According to r2SCAN, MoNiGa (space group I4mm) (lattice parameters set to TaNiGa values) has a lowest optical-branch frequency at the BZ center (negative for an imaginary mode) of 141.4 cm-1.
According to HSE06, ZnCd₅Se₆ (space group C2) has an average distance between Zn and its 4 nearest neighbours of 2.535 Å and an average distance between Cd and its 4 nearest neighbours of 2.682 Å.
According to LDA, BaAlSn (space group P6̄m2) has an E_form of -0.51 eV per atom.
At the PBEsol level, SnSi3S8 (space group P-4) shows a static k value of 8.5.
According to LDA, Tl₂Ga₂S₃Te (space group P3m1) has a mean atomic volume of 25.4 A^3/atom.
At the HISS level, HfTiSn2 (space group P4/mmm) shows a density of states within about 0.2 eV of the Fermi energy of 0.315 states/eV per atom and a mean Fermi velocity ⟨v_F⟩ of 5.600 10⁵ m/s.
At the MACE-MPA-0 (machine-learned potential) level, V₂Sn (space group I4/mmm) (pressurized to 6 GPa) shows a lowest optical-branch frequency at the BZ center (negative for an imaginary mode) of 172.8 cm-1.
At the r2SCAN level, In₃Ga₃PAs₅ (space group Pmm2) shows a mean atomic volume of 25.1 A^3/atom.